According to r2SCAN, SrGa (Cmcm) has an avg. Im ε$_{inter}$ for λ from 800 to 2500 nm of 17.

At the r2SCAN level, Pd2Pt3Au (C2/m) shows an avg. Im ε$_{inter}$ for λ from 800 to 2500 nm of 57.

At the r2SCAN level, tetragonal NbGeSb (P4/nmm, #129) shows an avg. Im ε$_{inter}$ for λ from 800 to 2500 nm of 14.

According to r2SCAN, tetragonal AuLa$_{4}$ (I4/m, #87) has an avg. Im ε$_{inter}$ for λ from 800 to 2500 nm of 46.

According to r2SCAN, tetragonal GaTiY$_{2}$N (P4/mmm, #123) has an avg. Im ε$_{inter}$ for λ from 800 to 2500 nm of 20.

According to r2SCAN, orthorhombic SnRh$_{3}$Ba$_{3}$ (Cmcm, #63) has an avg. Im ε$_{inter}$ for λ from 800 to 2500 nm of 26.

At the r2SCAN level, orthorhombic Ru$_{5}$Sc$_{2}$B$_{4}$ (Pbam, #55) shows an avg. Im ε$_{inter}$ for λ from 800 to 2500 nm of 17.

At the r2SCAN level, CuAu12Zn3 (P4/mmm) shows an avg. Im ε$_{inter}$ for λ from 800 to 2500 nm of 31.

According to r2SCAN, Co2Ni5Cu (Immm) has an avg. Im ε$_{inter}$ for λ from 800 to 2500 nm of 49.

At the r2SCAN level, hexagonal Al$_{3}$PdNi$_{2}$Hf$_{3}$ (P-62m, #189) shows an avg. Im ε$_{inter}$ for λ from 800 to 2500 nm of 28.

According to r2SCAN, tetragonal In$_{4}$Pd$_{15}$Zr (P4/mmm, #123) has an avg. Im ε$_{inter}$ for λ from 800 to 2500 nm of 34.

According to r2SCAN, orthorhombic Pt$_{5}$Pd$_{6}$Hf (Immm, #71) has an avg. Im ε$_{inter}$ for λ from 800 to 2500 nm of 66.

According to r2SCAN, ZrZn12 (I4/mmm) has an avg. Im ε$_{inter}$ for λ from 800 to 2500 nm of 33.

According to r2SCAN, VCr3 (Immm) has an avg. Im ε$_{inter}$ for λ from 800 to 2500 nm of 9.9.

At the r2SCAN level, triclinic AlAu$_{4}$Cu$_{5}$ (P-1, #2) shows an avg. Im ε$_{inter}$ for λ from 800 to 2500 nm of 30.

According to r2SCAN, orthorhombic GaRhRuSc (Pmmm, #47) has an avg. Im ε$_{inter}$ for λ from 800 to 2500 nm of 22.